Calculated properties

| crystal | space group | case | theory | remark | result |
|---|---|---|---|---|---|
| TaN | P-62m | I trapped at a vacancy of N, I next to 5 Ta and 6 N, including the vacancy's formation, I taken from HI with release of H2, removed N referred to the pure element | r²SCAN | not checked against measurements; the small cell strains the trapped impurity, raising its energy | E_sol (no ZPE) 13.07 eV; solution energy E_sol including zero-point energy 13.11 eV |
| HfC | Fm-3m | Ru on Hf's site, rich limits set by the pure elements or spontaneous vacancies, ignoring other compounds | PBEsol on r2SCAN geometries | not checked against measurements | dissolution energy of Ru from bulk Ru (Hf-rich) 3.38 eV; dissolution energy of Ru from bulk Ru (C-rich) 2.16 eV |
| NbB₂ | P6/mmm | tin interstitial | optB86b-vdW on r2SCAN geometries | not checked against measurements; it pushes an atom of B off its site | heat of solution of Sn from bulk tin 12.61 eV |
| Mo₃Al | Pm3̄n | magnesium-on-aluminum substitution, chemical-potential range limited by precipitation of the pure elements or by vacancies forming spontaneously, without other compounds as competing phases | PBEsol on r2SCAN geometries | not checked against measurements | dissolution energy of Mg from bulk Mg (Mo-rich) 0.91 eV; dissolution energy of Mg from bulk Mg (Al-rich) 1.87 eV |
| W2C | P-31m | Ge on C's site, the lowest of the inequivalent sites | optB86b-vdW on r2SCAN geometries | not checked against measurements | defect formation energy of dissolved Ge, carbon chemical potential from diamond, Ge from its bulk 4.65 eV |
| Co interstitial in a-Al₂SiO₅ | - | total cell charge 0, mean over cells of the lowest-energy site | r2SCAN+rVV10 on r2SCAN geometries | not checked against measurements; a learned potential made the glass | heat of solution relative to bulk Co 2.62 eV; solution energy relative to an isolated Co atom -2.28 eV |
| Ni₃Si | Pm3̄m | hafnium-on-silicon substitution, chemical-potential range limited by precipitation of the pure elements or by vacancies forming spontaneously, without other compounds as competing phases | PBEsol on r2SCAN geometries | not checked against measurements | dissolution energy of Hf from bulk Hf (Ni-rich) -1.44 eV; dissolution energy of Hf from bulk Hf (Si-rich) 0.67 eV |
| VN | P6̄m2 | zirconium-on-vanadium substitution | r²SCAN | not checked against measurements | solution energy of Zr relative to bulk Zr and bulk V 1.33 eV |
| TiAl₃ | I4/mmm | bound Br–vacancy pair, with the vacancy on the Ti site,, Br coordinated by 3 Ti and 9 Al, one Al displaced from its site onto the Ti sublattice, vacancy formation energy included, Br from HBr with H₂ as by-product, removed Ti referenced to elemental Ti | r²SCAN | not checked against measurements | E_sol (no ZPE) 4.38 eV; solution energy E_sol including zero-point energy 4.38 eV |
| amorphous phase of GeS₂ | - | one Ne atom, most stable location in one simulation box, center-to-nearest-atom distance in undisturbed glass: 3.13 Å, shortest contact: Ne···S 3.15 Å | PBE0-D3(BJ) on r2SCAN+rVV10 geometries | not checked against measurements; a learned potential made the glass | E(host + dissolved gas) − E(host) − E(free gas) -0.04 eV |
| Mo₃Si | Pm3̄n | cadmium-on-molybdenum substitution | PBEsol on r2SCAN geometries | not checked against measurements | solution energy of Cd relative to bulk Cd and bulk Mo 3.34 eV |
| Mg interstitial in a-TaN | - | largest-void insertion with ionic relaxation, mean of the per-site values | r²SCAN | not checked against measurements; a learned potential made the glass; an estimate, as the glass settled further at some sites | heat of solution relative to bulk Mg 0.40 eV |
| ZrSi₂ | Cmcm | gold-on-silicon substitution, most favorable crystallographically distinct site, rich conditions limited only by the pure elements or spontaneous vacancies, no other intermetallics or compounds included | PBEsol on r2SCAN geometries | not checked against measurements | dissolution energy of Au from bulk Au (Zr-rich) -1.20 eV; dissolution energy of Au from bulk Au (Si-rich) -0.06 eV |
| NbSi₂ | P6₂22 | cobalt-on-niobium substitution | optB86b-vdW on r2SCAN geometries | not checked against measurements | solution energy of Co relative to bulk Co and bulk Nb 2.06 eV |
| Ge interstitial in a-W₅₀Si₂₀N₃₀ | - | largest-void insertion with ionic relaxation, mean of the per-site values | RPBE on r2SCAN geometries | not checked against measurements; a learned potential made the glass; the glass settled further at some sites | heat of solution relative to bulk Ge 0.57 eV |
| Ti₂CN | I4₁/amd | platinum-on-titanium substitution, ordered alloy | PBEsol on r2SCAN geometries | not checked against measurements | solution energy of Pt relative to bulk Pt and bulk Ti 6.47 eV |
| Ni2Al3 | P-3m1 | Ar trapped at a vacancy of Al, the lowest of the inequivalent Al sites, Ar next to 5 Al and 2 Ni, host Ni displaced off the lattice sites, including the vacancy's formation, Ar taken from Ar gas, removed Al referred to the pure element | r2SCAN+rVV10 on rescaled r2SCAN geometries | not checked against measurements | E_sol (no ZPE) 6.37 eV; impurity solution energy after r2SCAN zero-point correction 6.40 eV |
| extra Co atom in OSG (SiCOH) with a CH3:Si ratio of 1:3 | - | q = +1 e, Fermi level in mid-gap, arithmetic mean over the global-minimum sites of the cells | DD-PBE0 on r2SCAN geometries | not checked against measurements; the glass is a bond-switching model | solution energy relative to an isolated Co atom -1.52 eV |
| Nb2N | P-31m | F trapped at a vacancy of Nb, F next to 3 Nb and 3 N, including the vacancy's formation, F taken from HF with release of H2, removed Nb referred to the pure element | r²SCAN | not checked against measurements | E_sol (no ZPE) 2.52 eV; solution energy E_sol including zero-point energy 2.47 eV |
| NbAl₃ | I4/mmm | silicon-on-niobium substitution, chemical-potential range limited by precipitation of the pure elements or by vacancies forming spontaneously, without other compounds as competing phases | r²SCAN | not checked against measurements | dissolution energy of Si from bulk Si (Nb-rich) 4.51 eV; dissolution energy of Si from bulk Si (Al-rich) 2.58 eV |
| Mo interstitial in a-GeSe | - | q = +5 e, Fermi level in mid-gap, arithmetic mean over the global-minimum sites of the cells | PBEsol on r2SCAN geometries | not checked against measurements; a learned potential made the glass | heat of solution relative to bulk Mo 2.16 eV; solution energy relative to an isolated Mo atom -4.95 eV |
| RhSi | Pnma | titanium-on-silicon substitution, chemical-potential range limited by precipitation of the pure elements or by vacancies forming spontaneously, without other compounds as competing phases | PBEsol on r2SCAN geometries | not checked against measurements | dissolution energy of Ti from bulk Ti (Rh-rich) -0.52 eV; dissolution energy of Ti from bulk Ti (Si-rich) 1.25 eV |
| MoSi₂ | I4/mmm | scandium-on-silicon substitution, chemical-potential range limited by precipitation of the pure elements or by vacancies forming spontaneously, without other compounds as competing phases | r²SCAN | not checked against measurements; may not be converged with the cell's size | dissolution energy of Sc from bulk Sc (Mo-rich) 0.39 eV; dissolution energy of Sc from bulk Sc (Si-rich) 1.09 eV |
| ZrB₂ | P6/mmm | iron-on-boron substitution, chemical-potential range limited by precipitation of the pure elements or by vacancies forming spontaneously, without other compounds as competing phases | optB86b-vdW on r2SCAN geometries | not checked against measurements; may not be converged with the cell's size | dissolution energy of Fe from bulk Fe (Zr-rich) 2.37 eV; dissolution energy of Fe from bulk Fe (B-rich) 3.95 eV |